| Crystal | System | Theory | Remark | Result |
|---|---|---|---|---|
| H2O adsorbed on Mo(110) precovered with 6.2 I per nm² | 1.12 nm² cell | RPBE//rev-vdW-DF2 | the same calculation in rev-vdW-DF2 missed its lab check on clean surfaces | adsorption energy E_ads (negative = bound) 0.07 eV; ΔΔE_ads vs. clean surface (positive = weaker binding) 0.36 eV |
| SiCl4 at the Si-terminated (111) surface of CoSi2 precovered by 3.4 acac per nm² | 1.49 nm² cell, acac: acetylacetonate | optB88-vdW//rev-vdW-DF2 | the same calculation in rev-vdW-DF2 missed its lab check on clean surfaces; the surface itself rearranges; the layer rearranges into a lower form than its reference; the layer has a lower arrangement that the search missed | adsorption energy E_ads (negative = bound) -0.50 eV |
| CoCp2 adsorbed on fluorinated β-Ga2O3(010), with 2.9 terminal F and 8.7 bridging F per nm² | coverage 0.73 per nm², intact | r2SCAN+rVV10 | not checked against measurements; the surface is metastable, as it has a lower form; a bond of the surface opens | adsorption energy (negative if bound) -1.99 eV |
| SiMe2(NMe2)2 adsorbed on bare Cu(100) | coverage 0.99 per nm², intact | r2SCAN+rVV10 | this method missed its lab check | adsorption energy (negative if bound) -1.39 eV |
| SiHCl3 adsorbed on (112)-oriented, Si-terminated tetragonal WSi2 after prior adsorption of 8.0 Cl atoms/nm² | 1.24 nm² cell | RPBE//rev-vdW-DF2 | the same calculation in rev-vdW-DF2 missed its lab check on clean surfaces; the surface itself rearranges; the layer rearranges into a lower form than its reference; may include a further rebuilding of the surface | adsorption energy E_ads (negative = bound) 0.24 eV; ΔΔE_ads vs. clean surface (positive = weaker binding) 0.02 eV |
| Al(CH3)3 adsorbed on Rh(111) with an Al precoverage of 11.9 nm⁻² | 1.01 nm² cell | optB88-vdW//rev-vdW-DF2 | the same calculation in rev-vdW-DF2 missed its lab check on clean surfaces; an adsorbed state may be short-lived; the search may have missed a lower arrangement of the layer | adsorption energy E_ads (negative = bound) -0.67 eV |
| hexafluoroacetylacetone (enol) adsorbed on hydroxylated wurtzite ZnO(0001), with 5.6 bridging OH per nm² | coverage 0.92 per nm², intact | RPBE-D3//r2SCAN+rVV10 | not checked against measurements; the slab has an unscreened polarization field; a bond of the surface opens | adsorption energy (negative if bound) -1.98 eV |
| GaMe3 adsorbed on bare α-Al2O3(1-102) | coverage 0.82 per nm², intact | r2SCAN+rVV10 | not checked against measurements | adsorption energy (negative if bound) -1.85 eV |